First-principles data

formula	system	functional	remark	dispersion (1 s.d.) of oxygen K-edge X-ray absorption centroids across 32 sites [eV]	center of gravity of the O K-edge absorption between 528 and 548 eV, averaged over the 6 sites with 2 In and 1 Ga nearest neighbors (1 eV broadening, calibrated against the experimental ZnO peak) [eV]	O K-edge NEXAFS centroid position (528 to 548 eV, broadened by 1 eV, energy axis calibrated on the experimental ZnO peak, mean of the 3 absorbing sites with a first coordination shell of 2 In, 1 Ga and 1 Zn) [eV]	center of gravity of the O K-edge absorption between 528 and 548 eV, averaged over the 3 sites with 3 In and 1 Zn nearest neighbors (1 eV broadening, calibrated against the experimental ZnO peak) [eV]	center of gravity of the O K-edge absorption between 528 and 548 eV, averaged over the 5 sites with 1 In and 2 Ga nearest neighbors (1 eV broadening, calibrated against the experimental ZnO peak) [eV]	O K-edge NEXAFS centroid position (528 to 548 eV, broadened by 1 eV, energy axis calibrated on the experimental ZnO peak, mean of the 4 absorbing sites with a first coordination shell of 1 In, 1 Ga and 1 Zn) [eV]
amorphous InGaZnO_x (In/Ga/Zn molar ratio 2/3/1)	O atom (of those within 4 Å) whose 1s level changes most at an O vacancy (charge 0)	r²SCAN with half a core hole	such values missed their lab check; a learned potential made the glass; some sites may ionize in a larger cell; some sites include a lasting rearrangement of the glass	0.39	538.66	538.76	538.31	539.05	538.46